First-principles data

Within r2SCAN, against HSE06's band edges, the point defect Niᵢ in alpha-yttrium pyrosilicate (P-1) is found to have a donor ionization energy ΔED from the conduction band edge of 1.65 eV and a distance of the deepest charge transition level from the closer band edge of 2.72 eV. Within r2SCAN, a (101)-oriented Ir₂NbAl surface (I4/mmm) is found to have a surface energy per unit area of 2.42 J/m².